Computed values

| Crystal | Symmetry | System | Method | Cell volume per atom [Å³/atom] |
|---|---|---|---|---|
| In₄Al₄PAs₇ | R3m | - | HISS+SOC | 24.8 |
| Al₃PAsSb | Cm | under 1 GPa | HSE06 | 23.6 |